First-principles data

Q: What does HSE06+D3 give for As2 S2 Se1 (P2_1/c, no. 14) (remark: relaxed again to a volume 8% smaller than its try's)?
A: The HSE06 maximum zone-center phonon frequency without the non-analytical term correction is 402 cm-1, the HSE06 differential Raman cross section per unit volume of the most intense peak between 150 and 450 cm⁻¹ is 6611.9 10⁻⁹ per cm and steradian, the fraction of the full spectrum's integrated Raman intensity due to the strongest line from 150 to 450 cm⁻¹, calculated with HSE06 is 29 %, the sum of HSE06 scattering efficiencies of all Raman peaks from 150 to 450 cm⁻¹ excluding longitudinal optical phonons is 19110.1 10⁻⁹ per cm and steradian and the HSE06 phonon frequency ω of the strongest Raman-active mode with 150 < ω < 450 cm⁻¹ is 262 cm-1.